Simulation summary

crystal; space group; system; functional; electron affinity [eV]
(11-20)-oriented hexagonal cuprous ferrite surface; -; CuFeO2-terminated, with CuFeO2 beneath, from the bulk band edges; HSE; 3.47
(110)-oriented Ba2HfS4 surface; I4/mmm; terminated by half a plane of S, with Ba2HfS2 beneath, from the bulk band edges; HSE; 4.62